optB88-vdW//rev-vdW-DF2 gives Ir(acac)3* → Ir(CH3C(O)CC(CH3)O)(acac)2* + H* on CO-modified Ir(211) (CO coverage 5.5 nm⁻²) (1.82 nm² cell, acac: acetylacetonate) (remark: the same calculation in rev-vdW-DF2 missed its lab check on clean surfaces' barriers; any barrier to entering the layer is left out) an apparent activation energy relative to the gas-phase reactant of -1.75 eV.
harmonic transition-state theory on RPBE//rev-vdW-DF2 gives the reaction Al(CH3CH(CH2)CH3)3F* + IrF5* → Al(CH3CH(CH2)CH3)2F* + Ir(CH3CH(CH2)CH3)F5* on Al/Ir-terminated IrAl(110) (remark: a bond is so stretched that an adsorbate may be little more than its pieces; the barrier may be far too high, as the path may not begin at the reactant's lowest pose; the path may not begin at the reactant's pose; only an estimate, as no saddle converged) a log10 of the forward rate constant in s⁻¹ at 200 °C, per site at unit coverages of -0.5, a log10 of the forward rate constant in s⁻¹ at 300 °C, per site at unit coverages of 1.8, a log10 of the forward rate constant in s⁻¹ at 400 °C, per site at unit coverages of 3.4 and a log10 k_b (s⁻¹ per site, unit coverages) at 300 °C of -3.9.
HSE06 on r2SCAN geometries predicts that an O atom (bonded to 4 In at 2.11 to 2.39 Å) in amorphous 10:1:1 indium-gallium-zinc oxide (undefected host, quenched structure no. 5) (remark: such values missed their lab check; a learned potential made the glass) has a ¹⁷O QCC (C_Q) of 4.40 MHz.
optB88-vdW//rev-vdW-DF2 gives the reaction MoHCp(CO)3* → MoHCp(CO)2* + CO* on Mo(110) precovered with 11.4 O per nm² (slab cell with a surface area of 1.75 nm²) (remark: the same calculation in rev-vdW-DF2 missed its lab check on clean surfaces' barriers; a bond is so stretched that an adsorbate may be little more than its pieces; it may split as it lands; the layer has a lower arrangement that the search missed) an activation energy from the adsorbed reactant of 0.49 eV.
HSE06 on r2SCAN geometries gives an O atom (bonded to 1 In, 1 Ga and 1 Zn; 3.42 Å from the defect) at interstitial H (charge +1; as a hydroxyl; nearest metals Zn at 2.4 Å, Ga at 2.7 Å, Zn at 2.8 Å, Ga at 2.8 Å and Zn at 2.9 Å) in amorphous InGaZnO4 of low density (5.53 g/cm³) (remark: such values missed their lab check; a learned potential made the glass; the sign means little, as η is near 1) a ¹⁷O QCC (C_Q) of 4.96 MHz.
r2SCAN+rVV10 gives the (110) surface of rock salt (Fm-3m) ZnO (Δμ_H2O = -1.5 eV (vs. the gas-phase H2O molecule, 0 K), most stable termination identified) (remark: this method missed its lab check) an excess surface energy of 1.54 J/m^2.
rev-vdW-DF2 gives the dissociation of adsorbed CH3CH(CH3)OH into adsorbed CH3C(CH3)OH and H on CH2CHCHCH2-precovered Ru(0001) (2.0 CH2CHCHCH2 per nm²) (slab cell with a surface area of 1.02 nm²) (remark: this method missed its lab check on clean surfaces' barriers) an activation energy from the adsorbed reactant of 0.95 eV and an E_TS(covered) − E_TS(clean), both relative to the gas phase of 0.33 eV.
r2SCAN-D4/SMD//B3LYP-D4 gives the aqueous cleavage of the In-O bond of In(OH)2(H2O)-OSi(OH)3 (a cluster model of a silicate of In) by HF with H3O⁺ (3 further explicit waters, etchant at 1 mol/L, its parts already together, a path on which the metal first binds the new group) (remark: this method missed its lab check; the change with temperature is unreliable; the metal has fewer neighbors than in many solids, so may react far more easily than its film; the metal may hold too few waters; ωB97M-V's barriers on metals are below measured ones; forms with a further bridge, which can be much lower, were left out) a lg(k/s⁻¹) per bond from Eyring theory at 80 °C and c(preassociated etchant) = 1 mol/L of 6.8.